Task: estimate the BEEF-vdW result for monoclinic Zn3Hg3Se4Te2 (#8) (remark: doubtful: it includes the strain energy of another functional's geometry).
Answer: enthalpy of formation -0.30 eV atom⁻¹